| crystal | space group | observed | method | formation energy [eV/atom] |
|---|---|---|---|---|
| CaIn2N4Sn | #121 | - | r2SCAN meta-GGA | -0.3 |
| LiAgF2 | C2/m | - | r2SCAN meta-GGA | -2.1 |
| AlSi3Ti2 | #38 | - | r2SCAN meta-GGA | -0.6 |
| Li2SnSe3 | Cc | - | r2SCAN meta-GGA | -1.0 |
| Br6GeRb2 | #225 | - | r²SCAN+rVV10 | -1.3 |
| GeRhSc | #189 | - | r²SCAN+rVV10 | -1.1 |
| AsKZn | #194 | - | r2SCAN meta-GGA | -0.6 |
| GeSe2Sn | #26 | - | r²SCAN+rVV10 | -0.3 |
| Ni8GeSi7 | P-1 | - | r2SCAN meta-GGA | -0.4 |
| CsCl-type BiIn | - | - | r2SCAN meta-GGA | 0.1 |
| Na2O2Zn | #14 | Na2O2Zn (phase not stated): formation enthalpy = -188 kcal/mol (298 K) | r2SCAN meta-GGA | -1.6 |
| Ga3N4Y | #8 | - | r2SCAN meta-GGA | -0.8 |